Calculated properties

compound & symmetry & system & functional & remark & surface energy [J/m²] \\
\hline
(110) VMnCoSi surface & #216 & 7.9 Å film & DFT-PBEsol & - & 2.55 \\
(110) ordered Hf0.75Zr0.25C surface & #123 & 9.2 Å film & r²SCAN+rVV10+SOC & doubtful: it includes the strain energy of another functional's geometry & 2.15 \\
(001) Pb2SeO4F2 surface & #15 & 8.3 Å film & DFT-HSE06 & - & 0.23 \\
(11-20) MgScS2 surface & #166 & 7.2 Å film & WC & doubtful: it includes the strain energy of another functional's geometry & 1.15 \\
(010) Sr2AuIn3 surface & #8 & 4.9 Å film & r²SCAN+SOC & doubtful: it includes the strain energy of another functional's geometry & 0.75 \\
(100) SrMg2Rh2 surface & #127 & 11.6 Å film & DFT (LDA) & doubtful: it includes the strain energy of another functional's geometry & 1.50 \\
Fe3Ni5 & R3m & (11-20) surface, 6.2 Å film & N12 & doubtful: it includes the strain energy of another functional's geometry & 2.51 \\
Ti2Mo3Si3 & Ibam & (100) surface, 9.6 Å film & DFT (LDA) & doubtful: it includes the strain energy of another functional's geometry & 3.07 \\
(010) Ga2Al2NP3 surface & #8 & 9.1 Å film & DFT-HSE06 & - & 0.71 \\
(010) ordered Mg0.2Cd0.2Zn0.6Te surface & #8 & 6.6 Å film & PET-OMAD-S (machine-learned potential) & - & 0.32 \\
TaMoSi & Pnma & (100) surface, 3.4 Å film & DFT-r2SCAN & - & 2.79 \\
(10-10) Nb2ZnAl3 surface & #194 & 13.3 Å film & r²SCAN+SOC & - & 2.01 \\
Pd4CuSn & C2/m & (010) surface, 17.2 Å film & SOGGA & doubtful: it includes the strain energy of another functional's geometry & 1.82 \\
(100) Ag2GeS2Se surface & #36 & 11.8 Å film & r²SCAN+D3(BJ) & - & 0.33 \\
(001) Ga3P2As surface & #12 & 10.0 Å film & DFT-r2SCAN & - & 1.10 \\
(101) BaZnSe2 surface & #84 & 4.3 Å film & DFT (LDA) & doubtful: it includes the strain energy of another functional's geometry & 0.51 \\
(100) Ag2CuSbTe4 surface & #121 & 12.4 Å film & DFT-PBEsol & - & 0.41 \\
(001) CaZnP surface & #12 & 12.5 Å film & HSEsol & doubtful: it includes the strain energy of another functional's geometry & 0.56 \\
Mg3La & P63/mmc & (0001) surface, 5.2 Å film & DFT-r2SCAN & - & 0.81 \\
(010) CuGe2As3 surface & #44 & 5.9 Å film & HISS+SOC & doubtful: it includes the strain energy of another functional's geometry & 0.81 \\
(10-10) LaPdCd surface & #189 & 13.2 Å film & DFT-PBEsol & - & 1.19 \\
(100) MoPt3 surface & #139 & 3.9 Å film & DFT-PBEsol & - & 2.56 \\
(10-10) ZrRh3Zn2 surface & #164 & 7.5 Å film & DFT-r2SCAN & - & 2.12 \\
Zn4SSe3 & P3m1 & (11-20) surface, 7.9 Å film & DFT-HSE06 & - & 0.31 \\
(10-10) HfMoSi surface & #189 & 12.1 Å film & DFT-r2SCAN & - & 2.47 \\
TiTaO4 & P2/c & (010) surface, 16.9 Å film & PET-OMat-S (machine-learned potential) & - & 1.27 \\
(110) Zr2ZnIn surface & #123 & 4.3 Å film & DFT (LDA) & doubtful: it includes the strain energy of another functional's geometry & 1.80 \\
PuIn & P4/mmm & (101) surface, 10.5 Å film & DFT-r2SCAN & doubtful: it includes the strain energy of another functional's geometry & 0.78 \\
(100) CoNiCu surface & #129 & 4.9 Å film & rev-vdW-DF2 & doubtful: it includes the strain energy of another functional's geometry & 2.41 \\
FeTi2O5 & Cmcm & (001) surface, 20.0 Å film & DFT-r2SCAN & - & 1.24 \\
(100) CaRhSi surface & #129 & 4.1 Å film & rev-vdW-DF2 & doubtful: it includes the strain energy of another functional's geometry & 1.37 \\
(010) CsOsNO3 surface & #62 & 7.3 Å film & HISS+SOC & doubtful: it includes the strain energy of another functional's geometry & 0.10 \\